Relaxed structures from a DFT study of these cases:
- solid Fe(C10H16NO2)(hmds) (C10H16NO2 has SMILES CC([O-])=CC(C)=NCC1CCCO1); molecular crystal
- gaseous Fe(C10H16NO2)(hmds) (C10H16NO2 has SMILES CC([O-])=CC(C)=NCC1CCCO1)

They can include metastable forms, forms that only their symmetry keeps from distorting, and reference structures, such as a clean host or a free molecule. Many lattices were held, and may come from another functional.

The crystal (FeSi2C16H34N2O2, net moment 16 μB), relaxed in rev-vdW-DF2 with the lattice free:
{"group": "P2_1/c", "cell": {"a": 12.007, "b": 9.357, "c": 18.73, "beta": 90.26}, "sites": [["C", "4e", 0.0296, 0.2163, 0.9984], ["C", "4e", 0.0399, 0.5832, 0.6662], ["C", "4e", 0.1131, 0.0575, 0.3933], ["C", "4e", 0.1412, 0.1555, 0.728], ["C", "4e", 0.1452, 0.629, 0.3083], ["C", "4e", 0.2648, 0.1799, 0.5107], ["C", "4e", 0.2763, 0.7266, 0.9884], ["C", "4e", 0.2807, 0.6163, 0.5092], ["C", "4e", 0.3363, 0.0608, 0.2077], ["C", "4e", 0.3987, 0.6906, 0.9719], ["C", "4e", 0.4039, 0.6887, 0.6891], ["C", "4e", 0.424, 0.548, 0.166], ["C", "4e", 0.4261, 0.5398, 0.6821], ["C", "4e", 0.4488, 0.6678, 0.4461], ["C", "4e", 0.4657, 0.6995, 0.1602], ["C", "4e", 0.4677, 0.6587, 0.3656], ["Fe", "4e", 0.3541, 0.1103, 0.8835], ["H", "4e", 0.0216, 0.2138, 0.5456], ["H", "4e", 0.0402, 0.106, 0.018], ["H", "4e", 0.0483, 0.08, 0.3528], ["H", "4e", 0.0493, 0.7209, 0.5316], ["H", "4e", 0.0666, 0.5181, 0.6203], ["H", "4e", 0.0679, 0.694, 0.6572], ["H", "4e", 0.0803, 0.5251, 0.9295], ["H", "4e", 0.0842, 0.5433, 0.714], ["H", "4e", 0.0904, 0.105, 0.6856], ["H", "4e", 0.1005, 0.6745, 0.262], ["H", "4e", 0.1178, 0.688, 0.3561], ["H", "4e", 0.1194, 0.23, 0.2293], ["H", "4e", 0.1858, 0.0125, 0.3652], ["H", "4e", 0.2041, 0.5563, 0.4975], ["H", "4e", 0.2238, 0.7126, 0.9406], ["H", "4e", 0.2294, 0.1474, 0.7125], ["H", "4e", 0.2314, 0.0999, 0.5484], ["H", "4e", 0.2348, 0.6497, 0.3008], ["H", "4e", 0.2421, 0.6594, 0.0313], ["H", "4e", 0.2752, 0.0029, 0.2402], ["H", "4e", 0.288, 0.2251, 0.0425], ["H", "4e", 0.2904, 0.1091, 0.1625], ["H", "4e", 0.3056, 0.6021, 0.5656], ["H", "4e", 0.3265, 0.7175, 0.7158], ["H", "4e", 0.3407, 0.1364, 0.486], ["H", "4e", 0.3537, 0.5387, 0.203], ["H", "4e", 0.3703, 0.1488, 0.2402], ["H", "4e", 0.3947, 0.7047, 0.3377], ["H", "4e", 0.3972, 0.509, 0.113], ["H", "4e", 0.4057, 0.6063, 0.931], ["H", "4e", 0.4433, 0.6541, 0.0199], ["H", "4e", 0.4596, 0.225, 0.1482], ["H", "4e", 0.4738, 0.14, 0.0251], ["H", "4e", 0.4917, 0.0227, 0.6844], ["N", "4e", 0.1967, 0.1429, 0.8843], ["N", "4e", 0.4801, 0.5084, 0.3463], ["O", "4e", 0.3669, 0.5564, 0.4638], ["O", "4e", 0.4418, 0.2153, 0.3754], ["Si", "4e", 0.1153, 0.0682, 0.8174], ["Si", "4e", 0.1529, 0.2256, 0.4431]]}

A free molecule (16 C, 1 Fe, 34 H, 2 N, 2 O and 2 Si atoms, net moment 4 μB), relaxed in rev-vdW-DF2:
57
pbc="F F F"
H -1.968 1.935 -3.97
H -1.246 4.63 -1.965
H -1.092 4.056 -3.656
H 0.325 4.071 -2.56
H -2.589 -1.474 -3.851
H -3.031 0.094 -4.574
H -4.008 -0.584 -3.259
H -1.531 -2.357 -1.022
H -3.129 -1.936 -1.692
H -1.908 -1.138 3.179
H -0.312 -1.312 2.353
H -1.901 -3.552 2.757
H -1.032 -3.338 1.216
H -3.943 -2.552 1.841
H -3.366 -3.504 0.451
H -3.752 -0.721 0.326
H 1.969 0.4 -2.389
H 3.525 -0.471 -2.366
H 3.351 1.078 -1.499
H 1.06 -2.956 0.096
H 2.195 -3.033 -1.271
H 0.639 -2.199 -1.469
H 4.392 -0.385 1.118
H 4.493 -1.861 0.133
H 3.569 -1.87 1.654
H 3.841 2.047 1.102
H 2.541 3.105 0.502
H 3.138 3.281 2.173
H 1.486 -0.262 3.907
H 2.42 1.195 4.315
H 3.162 -0.093 3.336
H -0.338 2.906 1.637
H 0.336 3.016 3.283
H -0.742 1.668 2.855
O -0.727 2.265 -0.901
C -1.703 1.582 -2.973
C -1.07 2.501 -2.133
C -2.105 0.264 -2.636
N -1.732 -0.313 -1.497
N 1.173 0.183 0.721
O -1.854 -0.654 1.149
C -0.761 3.892 -2.623
C -2.977 -0.467 -3.634
C -2.31 -1.571 -1.05
C -1.395 -1.479 2.262
C -1.79 -2.897 1.881
C -3.112 -2.676 1.13
C -2.864 -1.374 0.367
C 2.835 0.139 -1.758
C 1.461 -2.389 -0.76
C 3.822 -1.262 0.771
C 2.902 2.549 1.383
C 2.226 0.457 3.519
C 0.067 2.315 2.474
Si 2.276 -0.776 -0.203
Si 1.588 1.321 1.962
Fe -0.504 0.506 -0.14

A free molecule (16 C, 1 Fe, 34 H, 2 N, 2 O and 2 Si atoms, net moment 4 μB), relaxed in rev-vdW-DF2:
57
pbc="F F F"
H -1.924 -2.857 3.39
H -0.52 -5.034 1.134
H -0.635 -4.715 2.895
H 0.854 -4.312 1.985
H -3.169 0.367 3.668
H -3.37 -1.348 4.111
H -4.332 -0.653 2.794
H -2.042 1.854 1.137
H -3.587 1.061 1.542
H -1.777 1.274 -3.205
H -0.33 1.584 -2.17
H -2.265 3.553 -2.45
H -1.524 3.246 -0.858
H -4.16 2.082 -1.946
H -3.912 2.885 -0.375
H -3.775 0.093 -0.685
H 3.368 -0.714 1.702
H 1.805 -0.477 2.516
H 3.147 0.658 2.819
H 0.444 3.042 0.516
H 1.431 3.087 1.996
H 0.067 1.953 1.885
H 4.025 2.628 0.7
H 3.25 2.734 -0.899
H 4.307 1.356 -0.509
H 3.14 -2.472 -0.636
H 3.907 -2.259 -2.232
H 4.254 -1.112 -0.917
H 2.99 -0.007 -4.114
H 3.364 1.214 -2.874
H 1.749 1.165 -3.616
H 0.393 -2.614 -2.07
H 1.219 -2.322 -3.621
H -0.139 -1.285 -3.13
O -0.358 -2.476 0.478
C -1.64 -2.311 2.49
C -0.766 -2.96 1.615
C -2.253 -1.046 2.292
N -1.894 -0.242 1.297
N 1.246 0.146 -0.589
O -1.83 0.485 -1.274
C -0.246 -4.336 1.941
C -3.337 -0.645 3.269
C -2.656 0.951 0.96
C -1.428 1.545 -2.193
C -2.118 2.795 -1.668
C -3.441 2.232 -1.126
C -3.026 0.887 -0.527
C 2.652 0.05 2.044
C 0.885 2.417 1.311
C 3.545 2.037 -0.098
C 3.461 -1.722 -1.378
C 2.579 0.54 -3.248
C 0.745 -1.828 -2.756
Si 2.052 1.11 0.6
Si 1.988 -0.674 -1.924
Fe -0.41 -0.608 0
